{"formula": "unpassivated silicon (100) in the p(2×2) tilted-dimer structure", "case": "C atom (in C6H16NSi; bonded to H, 2 C and N; one of 2 alike) of reacted SiH3(NiPr2) (split into C6H16NSi (on Si) and H (on Si)), coverage 0.85 per nm²", "xc": "r²SCAN ΔSCF on r²SCAN+rVV10 geometries", "remark": "not checked against measurements; other products may be lower", "core-level C 1s binding-energy shift (relative to C bonded to H, N and 2 C in gaseous SiH3(NiPr2)) [eV]": -0.05, "initial-state part of the C 1s shift (relative to C bonded to H, N and 2 C in gaseous SiH3(NiPr2)) [eV]": 1.71, "final-state (screening) part of the C 1s shift (relative to C bonded to H, N and 2 C in gaseous SiH3(NiPr2)) [eV]": -1.76}
{"formula": "SiHI* decomposition to SiI* + H* on the Si termination of C49-TiSi2(021) in the a < c < b cell setting", "xc": "RPBE//rev-vdW-DF2", "energy barrier for the surface reaction from the adsorbed initial state [eV]": 0.29}
{"formula": "calcium–bromine neutral-atom pair in isolation", "case": "lowest electronic state found, head-on collision, by centre-of-mass energy", "xc": "scalar-relativistic Hartree-Fock", "remark": "not checked against measurements", "minimum internuclear distance at a collision energy of 1000 eV [angstrom]": 0.541, "minimum internuclear distance at a collision energy of 3000 eV [angstrom]": 0.3717}
{"formula": "clean TiN(100)", "case": "reaction Ru(dmbd)(CO)3 → Ru(dmbd)(CO)2* + CO* (Ru(dmbd)(CO)3 = tricarbonyl(2,3-dimethylbutadiene)ruthenium) at a full inhibitor layer of pyridine (bound by pyridine → C5H4N* + ½ H2; 4.5 per nm²), less one molecule per cell,, 1.78 nm² cell", "xc": "optB88-vdW//r²SCAN+rVV10", "remark": "not checked against measurements", "apparent barrier (transition state vs. separated reactants) [eV]": 0.83, "TS energy on the inhibited surface relative to that on the uninhibited surface, each at its best site [eV]": 1.67, "reaction energy to the adsorbed products, relative to the separated reactants [eV]": -0.04}
{"formula": "initially bare Si0.5Ge0.5(100), with buckled dimers (p(2×2)), after adsorbing 6.5 HF per nm²", "case": "1.23 nm² cell", "xc": "r²SCAN+rVV10", "remark": "a rebuilt layer, which a real surface needn't reach; one random arrangement of the alloy; this method missed its lab check on level shifts", "highest occupied state of the slab's upper half relative to the vacuum level [eV]": -5.90, "conduction band minimum of the slab's upper half relative to vacuum [eV]": -4.30}
{"formula": "In at the Cu(111)/TaN(0001) coincidence interface with N-terminated WC-type TaN", "case": "one solute atom per 0.66 nm², matched at 4:3 surface cells, rotated by 30°, TaN strained by -0.6% and -0.6%", "xc": "DFT-r2SCAN", "remark": "this method missed its lab check; an idealized interface, with no sites tried inside the TaN; the fracture surfaces are metastable", "free-surface minus interface segregation energy per solute atom (Rice-Wang, negative = embrittling), with the solute on the TaN fracture surface [eV]": -1.47, "change in Griffith work of interfacial separation due to the solute, per unit area, solute on the TaN free surface after cleavage [J m-2]": -0.35}
{"formula": "alpha-quartz SiO2", "sg": "P3221", "case": "P on Si's site next to Zr on Si's site, charge +1", "xc": "DFT-r2SCAN", "Bader charge on a single O atom at 3.0 Å from the defect centre [e]": -1.62, "Bader charge on a single O atom at 3.1 Å from the defect centre [e]": -1.43, "Bader charge on a single Si atom at 3.4 Å from the defect centre [e]": 3.23, "Bader charge on a single Si atom at 3.6 Å from the defect centre [e]": 3.22, "Bader charge on a single Si atom at 3.8 Å from the defect centre [e]": 3.23, "Bader charge on a single Si atom at 4.1 Å from the defect centre [e]": 3.22}
{"formula": "bare Cu(111)", "case": "C atom (bonded to 3 H and P; one of 3 alike) of intact adsorbed PMe3, coverage 1.14 per nm²", "xc": "PBEsol ΔSCF on r²SCAN+rVV10 geometries", "remark": "its lab check passed, but had no case like this; the hole is probably overscreened in this small cell", "Fermi-referenced C 1s XPS binding energy calibrated to a single measured peak [eV]": 284.85}